Calculated properties

| formula | symmetry | theory | remark | excess enthalpy over a mechanical mixture of Pm-3m NiAl and Pm-3m NiGe [meV per atom] |
|---|---|---|---|---|
| Ni$_2$AlGe | P4/mmm | r2SCAN-L | doubtful: the cell and its end members may not have kept one structure | -7.490 |